Computed values

adsorbate-free Ir(111), Si atom (bonded to 4 Br, and to Ir of the surface) of intact adsorbed SiBr4, coverage = 0.98/nm2 | r2SCAN on r2SCAN+rVV10 geometries (remark: at best metastable, as a reacted form is lower) | Bader charge of Si (ground state) 1.73 e | Bader charge of Si (with the core hole, counting its charge) 0.80 e | adsorbate's gain of Bader electrons with the core hole (which overstates the charge transfer) 1.16
clean p(2×2)-reconstructed Si0.5Ge0.5(100) surface with asymmetric dimers, surface Si atom (bonded to 3 Ge, and to O of the adsorbate; 0.5 Å below the adsorbate-free surface's top heavy atom) beside intact adsorbed MoO2Cl2, coverage = 0.82/nm2 | r2SCAN on r2SCAN+rVV10 geometries (remark: one random arrangement of the alloy; at best metastable, as a reacted form is lower) | Bader charge of Si (ground state) 0.86 e | Bader charge of Si (with the core hole, counting its charge) 0.28 e
Si(100)-(2×1):H with H–Si–Si–H dimers, surface Si atom (bonded to H and 2 Si; 0.1 Å above the adsorbate-free surface's top heavy atom) beside adsorbed atomic H, coverage = 0.85/nm2 | r2SCAN on r2SCAN+rVV10 geometries (remark: a bond of the surface opens) | Bader charge of Si (ground state) 0.57 e | local spin moment of Si (ground state) 0.26 μB
hydroxylated anatase TiO2(001), with 4.7 terminal OH per nm², Si atom (in ClH2Si; bonded to 2 H and Cl, and to O of the surface) of the adsorbed product of the step O-H* + SiH2Cl2 → O-SiH2Cl* + HCl, coverage 0.78 per nm² | r2SCAN on r2SCAN+rVV10 geometries (remark: the real surface's full reconstruction is left out; the product may have lower forms) | Bader charge of Si (ground state) 2.84 e | Bader charge of Si (with the core hole, counting its charge) 2.31 e | adsorbate's gain of Bader electrons with the core hole (which overstates the charge transfer) 0.26
alpha-Ge, Si substitutional adjacent to a Ga substitutional, at the measured lattice, charge -1, atom: Si with 1 Ga at 2.38 Å and 3 Ge at 2.40 Å, part of the defect | r²SCAN | Bader charge of Si (ground state) 0.26 e
pristine (0001) facet of β-phase Si3N4, Si atom (in F3Si; bonded to 3 F, and to N of the surface) of reacted SiF4 (split into F3Si (on N and Si) and F (on Si)), coverage = 0.67/nm2 | r2SCAN on r2SCAN+rVV10 geometries (remark: the surface is metastable, as it has a lower form; other products may be lower) | Bader charge of Si (ground state) 3.21 e | Bader charge of Si (with the core hole, counting its charge) 3.40 e | adsorbate's gain of Bader electrons with the core hole (which overstates the charge transfer) 0.47
α-cristobalite SiO2(101) bearing 4.9 Si-H bonds per nm², surface Si atom (bonded to 3 O, and to O of the adsorbate; 0.1 Å below the adsorbate-free surface's top heavy atom) beside reacted O2 (turned into HO2 (with H from the slab, on Si)), coverage = 0.61/nm2 | r2SCAN on r2SCAN+rVV10 geometries (remark: other products may be lower) | Bader charge of Si (ground state) 3.22 e | Bader charge of Si (with the core hole, counting its charge) 3.48 e
VN [P-6m2], vacancy-mediated migration of Si, V-site substitutional–vacancy pair, vacancy also on the V site | r²SCAN (remark: a structure wasn't relaxed in its final electronic state) | Bader charge of Si (at the transition state) 2.62 e | magnetic moment of Si (at the transition state) 0.03 μB | relaxation volume (at the transition state) 0.6 Å³ | shortest Si-N distance (at the transition state) 1.91 Å